Computed values

compound	symmetry	system	functional	remark	result
monoclinic gallia	-	Ti-Li pair (Ti_Ga–Li_Ga), charge +1, spin 1, on the Ga site with 4 O at a mean 1.84 Å and the Ga site with 6 O at a mean 2.00 Å, about C1 symmetry, nucleus: Ga with 4 O at 1.82 to 1.89 Å, 4.73 Å from the atom with the most spin	r²SCAN on HSE06 geometries	the isotropic part lacks core polarization; in a test radical the isotropic part was over 25% off the all-electron value	isotropic ⁶⁹Ga hyperfine coupling a -39.7 MHz; axial ⁶⁹Ga hyperfine coupling b (A∥ = a + 2b) 0.78 MHz
gaseous PtO(OH)2	-	name: dihydroxooxoplatinum	binary-encounter-Bethe (BEB) theory on G0W0 levels//ωB97X-D3(BJ)	not checked against measurements	total electron-impact ionization cross section at 10 eV 0.0404 Å²; total electron-impact ionization cross section at 12 eV 0.316 Å²; total electron-impact ionization cross section at 15 eV 1.35 Å²; total electron-impact ionization cross section at 20 eV 3.65 Å²; total electron-impact ionization cross section at 30 eV 7.09 Å²; total electron-impact ionization cross section at 50 eV 10.3 Å²
hafnon (hafnium orthosilicate)	-	substitutional K impurity at the Hf site (K_Hf)	r²SCAN with HSE06 band edges	a charge may not be stable; a further charge may be stable	highest stable charge 1 e
NO adsorbed on Rh(111) precovered with 6.0 Cl per nm²	-	1.01 nm² cell	RPBE//rev-vdW-DF2	the same calculation in rev-vdW-DF2 missed its lab check on clean surfaces	adsorption energy (negative if bound) -1.54 eV; change in adsorption energy from the clean surface (positive if weaker) 0.47 eV
alpha-cristobalite SiO₂ (101) surface carrying 4.9 × 10¹⁴ single silanols/cm²	-	band of the antisymmetric C-H stretch of CH3 bonded to Si (6 modes per cell) at the reacting site after the step O-H* + SiMe3(NMe2) → O-SiMe3* + HNMe2, 1.6 nm² cell	GGA-PBEsol	the product may have lower forms	mean length of the stretching bonds 1.104 Å
bare Ir(111)	-	C atom (bonded to 3 H and C; one of 4 alike) of intact adsorbed Hf(NEtMe)4, coverage 0.63 per nm²	PBEsol ΔSCF on r²SCAN+rVV10 geometries	not checked against measurements; the hole is probably overscreened in this small cell; a charge-transfer final state, so the main line may lie higher	core-level C 1s binding-energy shift (relative to C bonded to 3 H and C in gaseous Hf(NEtMe)4, after adding the adsorbate-free surface's work function) 0.59 eV
tantalum diboride	P6/mmm	vacancy-mediated migration of Zr, on Ta's site, paired with a vacancy of Ta	optB86b-vdW on r²SCAN geometries	not checked against measurements	solute-vacancy binding energy (positive if they attract) 0.00 eV
HCOOH* → HCOO* + H* on Ru(101̄5) precovered with 5.9 C₂H₅/nm²	-	1.35 nm² cell	optB88-vdW//rev-vdW-DF2	the same calculation in rev-vdW-DF2 missed its lab check on clean surfaces' barriers; the layer has a lower arrangement that the search missed; the layer rearranges into a higher form than its reference, and a lower one may exist; the search may have missed a lower arrangement of the layer; any barrier to entering the layer is left out	energy of the transition state relative to the gas-phase reactant -0.24 eV
Si diffusion along the Σ13 (510)[001] symmetric tilt grain boundary in bcc W	-	-	RPBE	the same calculation in r2SCAN missed its lab check	activation energy including any defect formation (along [001]) 3.35 eV
amorphous oxide of In and Ga in the atomic ratio 2:1	-	O atom (neighbours Ga at 1.98 Å (which has 5 O), In at 2.08 Å (5 O), In at 2.16 Å (6 O)), defect-free, quenched sample 4, 1 eV broadening, energy scale calibrated to ZnO's measured peak	r²SCAN with half a core hole	not checked against measurements; a learned potential made the glass	peak cross-section of the O K-edge absorption (1st of 2 peaks) 1.04 Mb; peak cross-section of the O K-edge absorption (2nd of 2 peaks) 1.12 Mb
ceria (cerium(IV) oxide)	Fm3̄m	Ni interstitial (Niᵢ)	r²SCAN with HSE06 band edges	a lower state may be missing	zero phonon line (hole capture at charge +1) 2.14 eV; relaxation energy (hole capture at charge +1) 1.06 eV; mean phonon energy (hole capture at charge +1) 34 meV; lower bound on the Huang Rhys factor (hole capture at charge +1) 31.5; classical barrier to nonradiative capture (hole capture at charge +1) 0.28 eV; emission width at 300 K (hole capture at charge +1) 0.59 eV
SiO₂/GaN(11̄00) stack	-	O atom (bonded to 3 Si at 1.78 to 1.82 Å; 4.5 Å from the defect's centre; 5.6 Å into the amorphous SiO2 from the interface) at an O vacancy (charge +2; 4.3 Å into the amorphous SiO2 from the interface) in a stack	PBEsol ΔSCF on HSE06 geometries	atoms' shifts narrowly missed their lab check; one small model of the interface	final-state (screening) part of the O 1s shift (relative to the same atom without the defect) -0.40 eV
a-In₂O₃	-	O atom (bonded to 4 In; 3.78 Å from the defect) at an O vacancy (charge 0; the missing O was bonded to 4 In; nearest metals In at 1.9 Å, In at 2.1 Å, In at 2.3 Å, In at 2.8 Å and In at 3.9 Å)	r²SCAN	not checked against measurements; a learned potential made the glass; the structure isn't a minimum in HSE06; it may ionize in a larger cell; with the core hole its sign may differ	initial-state O 1s binding-energy shift (relative to its element's mean in the defect-free film) 0.27 eV; initial-state O 1s binding-energy shift (relative to the same atom without the defect) -0.22 eV
SiO₂ film on (11̄00)-oriented 4H-SiC	-	O atom (bonded to 2 Si at 1.60 to 1.61 Å with an angle of 155°; 5.3 Å from the defect's centre; 6.1 Å into the amorphous SiO2 from the other interface) at an O vacancy (charge +1; spin moment 1 μB; 4.6 Å into the amorphous SiO2 from the interface) in a stack	HSE06 ΔSCF	atoms' shifts narrowly missed their lab check; one small model of the interface; the mean of any spin-split line; atoms move off their sites	core-level O 1s binding-energy shift (relative to the mean line inside the amorphous SiO2 without the defect) 0.18 eV
unmodified platinum (111)	-	ordered monolayer of the thiol C6H5F9S (R-SH → RS* + ½ H2, R = 1H,1H,2H,2H-perfluorohexyl), 2.5 molecules per nm², 1 per cell	BEEF-vdW on rev-vdW-DF2 geometries	this kind of calculation missed its lab check; such changes were mostly too negative	change in work function on coating -0.62 eV
monoclinic (P21/c) ZrO2 with La on 12.5% of the cation sites and Mo on 6.25% of the cation sites	-	stress-free, one quasi-random Zr26La4Mo2O64 cell	r²SCAN+rVV10	not checked against measurements; the monoclinic phase is strongly distorted	shortest edge of the pseudocubic cell 5.175 Å; middle edge of the pseudocubic cell 5.215 Å; longest edge of the pseudocubic cell 5.466 Å